Simulation summary

According to transition-state theory on rev-vdW-DF2//r2SCAN+rVV10, the reaction [C2H2N3]* + MoCl5 → Cl* + [C2H2N3]MoCl4 at a full inhibitor layer of 1,2,4-triazole (bound by triazole + OH* → C2H2N3* + H2O; 3.4 per nm²) on a-SiO₂ (4.1 OH/nm²) (lateral cell area 1.45 nm², under 10 Pa of gas) (remark: not checked against measurements; one patch of a glass that a learned potential made; the slab has a lower form; with estimated vibrations) has a log10 of the net rate per site in s⁻¹, ignoring competing reactions (250 °C) of -1.3, a log10 of the net rate per site in s⁻¹, ignoring competing reactions (400 °C) of -1.4 and a log10 of the net rate per site in s⁻¹, ignoring competing reactions (550 °C) of -1.4. According to r2SCAN with semicore states, a Zn atom (bonded to 5 O at 1.94 to 2.46 Å) in amorphous InGaZnO4 (cooled at 270 K/ps) (defect-free, quenched sample 2) (remark: such values missed their lab check; a learned potential made the glass) has a quadrupole coupling C_Q of ⁶⁷Zn of -23.1 MHz.